Calculated properties

Crystal	Space group	Case	Theory	Result	observed
Ca₂PtAuP₂	P6̄m2	+4.5% (001) biaxial strain	r2SCAN meta-GGA	volume 22 Å³ per atom	-
ordered Ga₀.₂Al₀.₈N	I4/m	under uniaxial strain of +1.5% in the [001] direction	GGA-PBEsol	lowest q = 0 optical phonon frequency ν_opt (minus sign if imaginary) 239.1 cm⁻¹; average lattice thermal conductivity at 300 K 24.90 W/(m K); κL (⊥ c, 300 K) 25.71 W/(m K); κph ∥ c at 300 K 23.29 W/(m K); direction-averaged lattice contribution to the thermal conductivity at 300 K with every element isotopically pure 25.04 W/(m K)	-
Rh₃Zn₂Sb	P3̄m1	under uniaxial strain of +2% in the [112̄0] direction	HSE06 hybrid DFT	volume 15 Å³ per atom	-
magnesium selenide (MgSe)	R3m	under uniaxial strain of +1.6% in the [11̄00] direction	r2SCAN meta-GGA	a-axis length 4.253 Å; c lattice constant 30.59 Å; theoretical density 3.258 g/cm³; mean nearest-neighbour (NN) spacing 2.574 Å; shortest Se–neighbor distance in the first coordination shell 2.572 Å; maximum first-shell bond length around selenium 2.585 Å	unstrained MgSe (rock salt, Fm-3m): density 4.21 g/cm³